Computed values

PBE gives Al3 Cu1 Pd3 Pt1 in #99 (biaxially strained by -2.4% in the (100) plane) a cell volume per atom of 14.3 Å^3/atom.